compound  symmetry  system  functional  remark  result  experiment
In2AlP2As  P3m1  (11-20) surface, 6.2 Å film  PBE  -  electron affinity 4.59 eV  -
Au5Sn  R32  Bi substituting for Sn, 1 in 4  PET-OMat-S (machine-learned potential)  -  substitution energy 0.50 eV  -
Sn2S3Se  Imm2, no. 44  Cl_Se, 1 in 4  MACE-MPA-0+D3(BJ) (machine-learned potential)  -  substitution energy -0.83 eV  -
SnP  I4mm  (110) surface, 8.1 Å film  WC  doubtful  density of states within about 0.2 eV of the Fermi level 0.567 states/eV per atom  -
MgZn2Si3N6  P31m, no. 157  -  PBE  doubtful  mean electronic relative permittivity 5.449  -
zirconium disulphide  P-3m1, no. 164  2D sheet, 2 layers  HSE06@PBE  -  calculated band gap 2.00 eV  bulk ZrS2 (1T, P-3m1): band gap 1.68 eV
AlBN2  P3m1  (11-20) surface, 7.1 Å film  PBEsol  -  electron affinity 2.55 eV  -
SnSi4C5  R3m, no. 160  neutral C_i, 30-atom cell, from the pure elements  PBE  -  defect formation energy 5.15 eV  -
Cd2SeTe  P2, no. 3  neutral Te_Se (site 2 of 2), 24-atom cell, from the pure elements  LDA  -  defect formation energy 0.35 eV  -
In2CS  P3m1, no. 156  Sn_In (4-fold site), under +1% of biaxial strain in the (0001) plane (on the ordered crystal's own axes), 25% Sn  PBEsol  doubtful  net spin moment of the cell 0.282 μB; largest spin moment on one atom 0.068 μB  -
HfTaS2Te2  P2/m, no. 10  2D sheet, 3 layers  r2SCAN+rVV10  -  calculated band gap 0.00 eV  -
Bi2Se  P-3m1  (10-10) surface, 3.6 Å film  r2SCAN+D3(BJ)-ATM  doubtful  density of states within about 0.2 eV of the Fermi level 0.211 states/eV per atom  -
indium mononitride  F-43m, no. 216  -  PBE  -  lattice constant a 5.049 Å; density 6.647 g/cm³; mean distance to the nearest neighbour 2.186 Å; mean distance from In to its 4 nearest neighbours 2.186 Å  a = 4.98 Å (cubic, 300 K), density 6.97 g/cm³ (cubic, X-ray)
fergusonite YNbO4  C2/c  -  PBEsol  -  energy of formation -3.26 eV/atom  -
Ga2Al2GeO8  C2/m, no. 12  -  MACE-MPA-0 (machine-learned potential)  -  volume 10.6 Å³/atom  -
Mg5ZnO6 (1 0 0) surface  C2/m, no. 12  6.3 Å film  RPBE  doubtful: it includes the strain energy of another functional's geometry  surface energy 0.75 J/m2  -
Pd2Pt4Ge3 (0 1 0) surface  Amm2, no. 38  11.6 Å film  PBE  doubtful: it includes the strain energy of another functional's geometry  surface energy 1.18 J/m2  -
ZrCo2  Fd-3m  -  SCAN  -  density of states within about 0.4 eV of the Fermi level 1.183 states/eV per atom  -
AgRhO2  P63/mmc, no. 194  -  PBEsol  -  volume 12.6 Å³/atom  -
WMoS4  Pm  sheet, 1 layer  PBE+D3(BJ)  -  electron affinity 4.02 eV  -
defect stannite zinc indium selenide (1 0 1) surface  I-42m, no. 121  10.5 Å film  MACE-MPA-0 (machine-learned potential)  -  surface energy 0.38 J/m2  -
GaAl5N6 (10-10) surface  P31m, no. 157  4.7 Å film  SevenNet-l3i5 (machine-learned potential)  -  surface energy 2.30 J/m2  -
Cs2SiCl2F4  I4/mmm, no. 139  -  r2SCAN+rVV10  doubtful: it includes the strain energy of another functional's geometry  energy of formation -2.93 eV/atom  -
CdI2-type platinic oxide  -  2D sheet, 2 layers  PBE0@PBE  -  calculated smallest direct gap 4.324 eV  -
In2AlGa3N6  Cm, no. 8  -  PBE  -  calculated band gap 0.90 eV  -
IrCoSi4  R-3m  (11-20) surface, 3.9 Å film  PBE  -  density of states within about 0.2 eV of the Fermi level 0.474 states/eV per atom  -
Sn2SeTe (11-20) surface  R-3m, no. 166  6.5 Å film  PBEsol  -  surface energy 0.51 J/m2  -
KSbS2  C2/c, no. 15  -  PBE  -  volume 31.2 Å³/atom  -
Fe3Ni2  C2/m  -  PET-OMat-S (machine-learned potential)  without LO-TO splitting  top optical phonon 284 cm-1  -
SnSSe  P2/m, no. 10  P_Se, 1 in 8  HSE06  -  calculated gap between filled and empty levels 0.684 eV; net spin moment of the cell 1 μB; largest spin moment on one atom 0.296 μB  -
MgScGaO4 (11-20) surface  R3m, no. 160  8.2 Å film  HSE06  doubtful: the cells may differ in a second way, such as a distortion that only some of them made, so their differences needn't come from the stated change  calculated smallest direct gap 4.599 eV  -
PtCuSn2  Pnnm  (010) surface, 3.5 Å film  PET-OMat-S (machine-learned potential)  -  surface energy 0.80 J/m2  -